Compound	Symmetry	Case	Method	Remark	Result	lab value
CdSbAs	Pna2$_1$, No. 33	temperature: 900, bands: hse06, carriers: electrons, doping: 19	strained cells' levels (r2SCAN, without spin-orbit coupling)	-	conduction-band deformation potential 1.0 eV	-
LiBeP	R3m, No. 160	bands: hse06, direction: fastest, kelvin: 300, field: 100, length: 50	ensemble Monte Carlo (on r2SCAN's valleys corrected by HSE06)	-	maximum electron drift velocity 1.56 10⁷ cm/s; field E at which electron v$_d$ reaches 90% of v$_{max}$ 160 kV/cm; relative decrease in electron velocity between the peak-velocity field and twice that field 11 %; v$_{drift}$ (electrons, F = 100 kV/cm) 1.22 10⁷ cm/s; average electron energy at 100 kV/cm 0.073 eV; average electron velocity over the first 50 nm at 100 kV/cm 1.18 10⁷ cm/s	-
CaAuSn	F-43m	(100) surface	r2SCAN meta-GGA	-	surface energy γ 0.79 J m-2	-
CrB-type NiB	-	-	r2SCAN meta-GGA	-	root-mean-square Fermi speed ⟨v_F²⟩^(1/2) 5.47 10⁵ m/s; plasma frequency along the a axis 4.30 eV; plasma frequency for light polarized along b 5.14 eV; plasma energy along the c direction 5.72 eV	-
Ba3Al2Bi4	C2/c	temperature: 900, bands: hse06, carriers: holes, doping: 19	strained cells' levels (r2SCAN, without spin-orbit coupling)	-	hole deformation potential Ξ$_h$ 1.7 eV	-
ScB$_4$	P4/mbm, No. 127	-	r2SCAN meta-GGA	-	K$_0$ 183 GPa	-
NaSiB3	R-3m	-	r2SCAN+rVV10	-	calculated energy band gap 2.81 eV	-
NaC6	P6/mmm	-	r2SCAN meta-GGA	-	volume 10.4 Å^3/atom	-
ZnIn$_2$Se$_4$	I$\bar{4}$, No. 82	gap: HSE06, wavelength: 248, period: 100, width: 30, height: 150	an index that was given by hand	with an index that was given by hand	WGP ER (λ = 248 nm) 63.6 dB; pass-axis transmittance of the wire grid at 248 nm 41 %; refractive index n of the film at 248 nm 2.76; imaginary refractive index k of the film at 248 nm 1.59	-
NdBiTeO$_6$	P2$_1$2$_1$2$_1$, No. 19	temperature: 300	Boltzmann equation in the hybrid HSE06	-	average κ$_L$ at room temperature (HSE06, BTE) 1.67 W m-1 K-1; smallest principal value of the HSE06 BTE lattice thermal conductivity tensor at room temperature 1.59 W m-1 K-1; highest-to-lowest directional ratio of lattice thermal conductivity κ$_l$ at room temperature obtained by solving the BTE with HSE06 1.09; average phonon broadening relative to mode frequency at room temperature from the BTE with the HSE06 hybrid functional 2.67 %; proportion of lattice thermal conductivity due to interband phonon tunnelling at room temperature (Boltzmann transport, HSE06) 23.56 %	-
V$_3$MoN$_4$	P$\bar{4}$m2, No. 115	-	r2SCAN meta-GGA	-	maximum local moment m$_{max}$ 1.24 Bohr magnetons; spontaneous magnetization 0.00 T; magnitude of the spin polarization at the Fermi level 0.00 %	-
AlS$_2$	R3m, No. 160	-	r2SCAN meta-GGA	-	spin polarization P of the electric current (P < 0 for minority spin) 0.00 %; lowest Drude plasma frequency in any crystal direction 2.31 eV; largest principal plasma frequency 7.00 eV; product of bulk resistivity and electron mean free path 14.8 10⁻¹⁶ Ω m²; ρ$_{0λ}$ along the optimal transport axis 7.2 10⁻¹⁶ Ω m²; worst-axis ρλ product 32.1 10⁻¹⁶ Ω m²	-
NiMn2GaO6	P1	-	r2SCANh	the magnetic order is undecided	net magnetization 0.50 μB per atom	-
BaMgPt$_2$O$_6$	C2/m, No. 12	-	r2SCAN meta-GGA	-	K$_0$ 94 GPa	-
Rb$_4$CuCdSnSb	Pmma, No. 51	temperature: 300	r2SCAN meta-GGA	-	r2SCAN Boltzmann-transport lattice thermal conductivity κ$_l$ along the best-conducting direction at room temperature 0.42 W m-1 K-1; isotope-pure κ$_{ph}$ at room temperature, averaged over directions (BTE, r2SCAN) 0.38 W m-1 K-1; four-phonon (4ph) share of scattering among the phonons responsible for heat transport at room temperature from the Peierls–Boltzmann equation in r2SCAN 17.4 %; MFP below which phonons contribute 50% of κ$_{lat}$ at room temperature (r²SCAN, BTE) 5.8 nm; a-axis lattice thermal conductivity at room temperature (r2SCAN, phonon BTE) 0.42 W m-1 K-1; lattice thermal cond. κ$_{latt}$ ∥ b (T = 300 K, r2SCAN, Boltzmann eq.) 0.40 W m-1 K-1	-
BaZn$_5$	P6/mmm, No. 191	-	r2SCAN meta-GGA	-	electrical resistivity of a square nanowire 8 nm wide at room temperature (r2SCAN) 26.6 micro-ohm cm	-
SrAcGaTiO$_6$	R3, No. 146	spin polarisation off	PBE0	-	formation energy -3.06 eV atom⁻¹	-
HgGeS	P21/m	-	G0W0@r2SCAN, with spin-orbit coupling where it matters, at 300 K	-	G0W0 electron density-of-states effective mass 0.39 m0	-
Ba$_9$La$_2$Ti$_{12}$O$_{36}$	P3m1, No. 156	-	r2SCAN meta-GGA	-	elastic shear modulus 56 GPa; tensile modulus 146 GPa	-
Sc$_3$Sb$_2$S	P$\bar{3}$m1, No. 164	(10$\bar{1}$2) slab	r2SCAN meta-GGA	-	vacuum work function 3.68 eV	-
PdIn	P6/mmm, No. 191	-	r2SCAN+rVV10	-	K$_0$ 117 GPa	-
Hg$_3$MoO$_6$	Ia$\bar{3}$, No. 206	-	r2SCAN+U	-	elastic shear modulus 23 GPa; tensile modulus 56 GPa	-
ScAlN$_2$	Pna2$_1$, No. 33	(110) slab	r2SCAN meta-GGA	-	surface energy γ 1.90 J m-2	-
MgF$_2$	Pnma, No. 62	-	r2SCAN+U	-	K$_0$ 39 GPa	bulk modulus = 163 GPa (PbCl2 type)